First-principles data

HSE06 on r²SCAN geometries gives an O atom (bonded to 3 Ga; 3.53 Å from the defect) at interstitial H (charge +1; as a hydroxyl; nearest metals Ga at 2.3 Å, Ga at 2.4 Å, Ga at 2.5 Å, Ga at 2.5 Å and Ga at 3.1 Å) in amorphous gallium zinc oxide with an atomic Ga:Zn ratio of 5:1 (remark: such values missed their lab check; a learned potential made the glass) a NQCC C_Q for ¹⁷O of -5.03 MHz.